DFT results

cristobalite-like GeSe2 in I-42d, interstitial Ta | DD-RSH-CAM | distance from the Ta atom to its nearest neighbour, Se (charge -4) 2.48 Å | distance from the Ta atom to its nearest neighbour, Se (charge -5) 2.31 Å